Computed values

- Si3Ge (space group P-4m2) in which As replaces 3.12% of the Ge atoms (3.8×10²⁰ cm⁻³), ordered alloy supercell, periodic charge-neutral doping, pristine r2SCAN lattice constants, SOC not included: HSE06 on r²SCAN geometries (remark: not checked against measurements; the sampled k-points may miss some valleys) electron Fermi energy referenced to the conduction band edge 0.314 eV
- SiC (polytype 3C, space group F-43m, dopant Te, Si-site dopant occupancy 3.12%, concentration 1.5×10²¹ cm⁻³), periodic doping, neutral charge state, lattice vectors held at pristine r2SCAN values, -43m symmetry at the dopant, SOC off: TASK on r²SCAN geometries (remark: not checked against measurements; another form is close in energy, and other methods may prefer it) Fermi level relative to the conduction band minimum of the undoped host at the same electron concentration with a jellium background 1.041 eV